Computed values

We ran GGA-PBEsol on Y3InGa3AlN8 [C222] and found that its volume is 12 Å³ per atom.
We ran GGA-PBE on a (010) slab of GaAlO3 [Cc] (8.4 Å film) (remark: doubtful: it includes the strain energy of another functional's geometry) and found that its surface energy is 1.1 J/m².